- BiTeOF7 (space group P-1, #2): r2SCAN+rVV10 depth of the electron polaron state below the conduction band minimum 3.27 eV, EST (electron) 1.52 eV, self-trapping energy of a metal- or metalloid-centered electron polaron 1.52 eV
- KNaTiGeO5 (space group P1, #1): r2SCAN meta-GGA depth of the electron polaron state below the conduction band minimum 2.43 eV, EST (electron) 1.10 eV, self-trapping energy of a metal- or metalloid-centered electron polaron 1.10 eV
- Li3VO4 (space group Pmn21): r2SCAN meta-GGA depth of the electron polaron state below the conduction band minimum 1.97 eV, EST (electron) 0.93 eV
- TiV2O7 (space group C2/c, #15): r2SCAN meta-GGA depth of the electron polaron state below the conduction band minimum 0.89 eV, EST (electron) 0.23 eV
- SrY4Si3O13 (space group P-6, #174): r2SCAN meta-GGA depth of the electron polaron state below the conduction band minimum 1.60 eV, EST (electron) 0.62 eV, depth of the self-trapped electron level on Y 1.60 eV
- Na2Ti6O13 (space group C2/m, #12): r2SCAN meta-GGA depth of the electron polaron state below the conduction band minimum 0.92 eV, EST (electron) 0.39 eV